Calculated properties

According to DFT (PBEsol), the (11-20) surface plane of HfMoN2 (hafnium molybdenum nitride) in P-6m2, No. 187 (film thickness 5.9 Å) has a D(E) averaged from about 0.2 eV below to about 0.2 eV above EF of 0.592 states/eV per atom.

At the DFT (r2SCAN) level, InGa4As2Sb3 (100) in I-4m2, No. 119 (film thickness 4.3 Å) shows an ionization potential of 4.81 eV.

According to SOGGA, the (100) surface plane of PuPt2Si2 (plutonium platinum silicide) in P4/nmm, No. 129 (film thickness 6.3 Å) (remark: not the ground state) has a WF of 4.12 eV.

According to PET-OMat-S (machine-learned potential), the Nb-W compound NbW8 in I4/mmm, No. 139 has a frequency of the lowest Γ-point optical mode (negative values denote imaginary frequencies) of 119.7 1/cm.

At the DFT (r2SCAN) level, Ba6Zn3InGe4 (barium zinc indium germanide) in C2, No. 5 shows a crystallographic density Dx of 5.289 g cm⁻³, an average nearest-neighbor distance of 2.965 Å, an a of 6.712 Å, a length of lattice vector b of 20.00 Å, a c of 6.711 Å and a lattice angle β of the conventional cell of 96.60 °.

At the hybrid DFT (HSE06) level, a neutral Pb-on-Ti antisite in Ba3Ti2PbO9 in P-3m1 (30-atom cell) shows a theoretical widest DOS gap near the Fermi level EF of 3.091 eV and a theoretical HOMO-LUMO energy gap ΔEHL of 3.091 eV.

According to r²SCAN+rVV10, As_S in K2Li2SSe in P4mm, No. 99 (site fraction 1/4) has a theoretical widest DOS gap near the Fermi level EF of 1.947 eV and a theoretical HOMO-LUMO energy gap ΔEHL of 0.287 eV.

At the r²SCAN+rVV10 level, V_Si^× (next to 8 Mo and 2 Si) in Mo9NiSi6 (molybdenum nickel silicide) in C2, No. 5 (supercell of 32 atoms) shows a D(E) averaged from about 0.4 eV below to about 0.4 eV above EF of 0.572 states/eV per atom.